DFT results

DFT-r2SCAN gives an In atom (bonded to 5 O and 1 H; to 5 O without the defect; 2.34 Å from the defect) at interstitial H (charge -1; as H on metal; nearest metals In at 1.9 Å, In at 2.3 Å, Ga at 3.2 Å, In at 3.2 Å and In at 3.3 Å) in a-InGaZnO4 (low density, 5.53 g/cc) (remark: such values missed their lab check, which had only other elements; a learned potential made the glass; usually not the lowest form at this charge) a ¹¹⁵In NMR quadrupolar coupling parameter C_Q of -346 MHz and an electric field gradient asymmetry parameter of 0.17.